Relaxed structures from a DFT study of Ge on C's site next to O on C's site in C (Fd-3m)

They can include metastable forms, forms that only their symmetry keeps from distorting, and reference structures, such as a clean host or a free molecule. Many lattices were held, and may come from another functional. Learned potentials proposed many of the starting structures, and made any amorphous part.

A supercell with the defect (214 C, 1 Ge and 1 O atoms, charge +2), relaxed in r2SCAN:
216
Lattice="0 0 10.6793 0 -10.6793 0 10.6793 0 0" pbc="T T T"
C 4.08 -6.772 0.347
C 2.127 -4.818 0.347
C 0.444 -10.233 0.443
C 4.007 -10.236 0.441
C 7.57 -10.234 0.44
C 2.228 -8.464 0.447
C 5.797 -8.468 0.432
C 9.346 -8.456 0.443
C 0.436 -6.672 0.448
C 7.573 -6.678 0.441
C 5.836 -4.88 0.396
C 9.343 -4.893 0.441
C 0.432 -3.103 0.432
C 4.02 -3.063 0.395
C 7.578 -3.109 0.436
C 2.222 -1.327 0.442
C 5.791 -1.322 0.436
C 9.345 -1.33 0.44
O 2.997 -5.908 1.211
C 5.019 -3.881 1.175
C 3.115 -9.352 1.334
C 6.682 -9.351 1.336
C 10.229 -9.35 1.334
C 1.312 -7.587 1.337
C 4.906 -7.58 1.344
C 8.459 -7.57 1.334
C 6.691 -5.786 1.333
C 10.227 -5.785 1.334
C 1.319 -3.994 1.344
C 8.458 -4.002 1.331
C 3.113 -2.208 1.333
C 6.701 -2.199 1.329
C 10.228 -2.218 1.336
C 1.33 -0.44 1.334
C 4.898 -0.441 1.331
C 8.46 -0.439 1.334
C 2.222 -10.236 2.226
C 5.787 -10.237 2.224
C 9.344 -10.235 2.226
C 0.427 -8.473 2.232
C 4.004 -8.468 2.223
C 7.582 -8.473 2.227
C 5.837 -6.724 2.239
C 9.343 -6.678 2.226
C 0.432 -4.896 2.223
C 7.573 -4.896 2.223
C 2.176 -3.063 2.24
C 5.821 -3.079 2.205
C 9.343 -3.113 2.224
C 0.427 -1.317 2.227
C 4.004 -1.327 2.223
C 7.577 -1.323 2.221
C 2.127 -6.773 2.301
Ge 4.041 -4.859 2.261
C 1.329 -9.352 3.119
C 4.899 -9.351 3.118
C 8.461 -9.354 3.116
C 3.124 -7.58 3.125
C 6.709 -7.6 3.117
C 10.226 -7.571 3.119
C 1.319 -5.775 3.125
C 8.458 -5.788 3.117
C 6.684 -4.009 3.111
C 10.228 -4.001 3.119
C 1.299 -2.19 3.117
C 4.891 -2.216 3.111
C 8.455 -2.222 3.114
C 3.112 -0.441 3.117
C 6.677 -0.445 3.114
C 10.225 -0.439 3.116
C 5.019 -5.944 3.238
C 2.954 -3.88 3.239
C 0.439 -10.236 4.009
C 4.004 -10.236 4.007
C 7.567 -10.239 4.006
C 2.213 -8.468 4.017
C 5.793 -8.471 4.012
C 9.343 -8.461 4.009
C 0.432 -6.687 4.017
C 7.578 -6.684 4.011
C 5.821 -4.914 4.041
C 9.343 -4.896 4.007
C 0.429 -3.107 4.012
C 3.986 -3.079 4.041
C 7.565 -3.115 4.004
C 2.216 -1.322 4.011
C 5.785 -1.334 4.004
C 9.34 -1.333 4.006
C 4.02 -6.724 4.056
C 2.176 -4.879 4.056
C 3.116 -9.351 4.902
C 6.679 -9.353 4.899
C 10.233 -9.346 4.898
C 1.332 -7.568 4.902
C 4.897 -7.6 4.929
C 8.459 -7.57 4.9
C 3.113 -5.786 4.911
C 6.701 -5.791 4.921
C 10.228 -5.783 4.901
C 1.299 -4.002 4.929
C 4.891 -4.009 4.903
C 8.455 -4.005 4.897
C 3.109 -2.199 4.921
C 6.673 -2.226 4.893
C 10.226 -2.22 4.899
C 1.329 -0.44 4.9
C 4.895 -0.445 4.897
C 8.453 -0.447 4.896
C 2.221 -10.234 5.789
C 5.787 -10.239 5.786
C 9.343 -10.236 5.786
C 0.442 -8.458 5.79
C 4.007 -8.473 5.802
C 7.567 -8.459 5.787
C 2.222 -6.678 5.792
C 5.791 -6.684 5.797
C 9.345 -6.679 5.789
C 0.427 -4.892 5.802
C 4.004 -4.896 5.793
C 7.577 -4.898 5.796
C 2.216 -3.109 5.797
C 5.785 -3.115 5.785
C 9.34 -3.113 5.786
C 0.441 -1.332 5.787
C 4.002 -1.323 5.796
C 7.564 -1.336 5.783
C 4.896 -9.354 6.68
C 1.333 -9.344 6.677
C 8.456 -9.346 6.676
C 3.115 -7.57 6.679
C 6.68 -7.57 6.679
C 10.235 -7.566 6.677
C 1.33 -5.785 6.679
C 4.898 -5.788 6.678
C 8.46 -5.785 6.68
C 3.112 -4.002 6.678
C 6.677 -4.005 6.675
C 10.225 -4.004 6.68
C 1.329 -2.219 6.679
C 4.895 -2.222 6.675
C 8.453 -2.224 6.673
C 3.114 -0.439 6.68
C 6.676 -0.447 6.673
C 10.232 -0.444 6.676
C 0.444 -10.234 7.565
C 4.006 -10.235 7.563
C 7.567 -10.236 7.563
C 2.224 -8.456 7.565
C 5.79 -8.461 7.562
C 9.346 -8.456 7.565
C 0.444 -6.676 7.566
C 4.007 -6.678 7.562
C 7.57 -6.679 7.564
C 2.222 -4.893 7.562
C 5.787 -4.896 7.562
C 9.344 -4.893 7.564
C 0.439 -3.11 7.562
C 4.004 -3.113 7.562
C 7.567 -3.113 7.559
C 2.221 -1.33 7.564
C 5.787 -1.333 7.56
C 9.343 -1.333 7.563
C 3.114 -9.35 8.449
C 4.899 -7.571 8.446
C 3.115 -5.785 8.447
C 6.682 -5.783 8.448
C 10.229 -5.786 8.449
C 1.329 -4 8.446
C 4.899 -4.001 8.447
C 8.461 -4.004 8.445
C 3.116 -2.218 8.448
C 6.679 -2.221 8.445
C 4.896 -0.439 8.445
C 6.678 -9.346 8.452
C 10.235 -9.344 8.454
C 1.333 -7.566 8.454
C 8.458 -7.566 8.454
C 10.233 -2.221 8.453
C 1.333 -0.442 8.454
C 8.456 -0.444 8.452
C 2.224 -10.233 9.343
C 5.79 -10.236 9.337
C 9.346 -10.234 9.342
C 0.446 -8.454 9.345
C 4.013 -8.473 9.326
C 7.57 -8.458 9.341
C 2.228 -6.672 9.335
C 5.797 -6.687 9.33
C 9.346 -6.676 9.343
C 0.427 -4.887 9.326
C 4.004 -4.896 9.331
C 7.582 -4.892 9.326
C 2.213 -3.102 9.33
C 5.793 -3.107 9.328
C 9.343 -3.11 9.337
C 0.442 -1.33 9.341
C 4.007 -1.318 9.326
C 7.567 -1.333 9.339
C 4.899 -9.353 10.227
C 1.333 -9.345 10.232
C 8.458 -9.344 10.232
C 3.118 -7.588 10.211
C 6.683 -7.568 10.23
C 10.234 -7.566 10.232
C 1.312 -5.782 10.212
C 4.906 -5.776 10.218
C 8.459 -5.785 10.229
C 3.124 -3.994 10.218
C 6.709 -4.002 10.198
C 10.226 -4 10.228
C 1.332 -2.217 10.23
C 4.897 -2.19 10.198
C 8.459 -2.219 10.228
C 3.115 -0.44 10.229
C 6.68 -0.44 10.228
C 10.235 -0.442 10.232
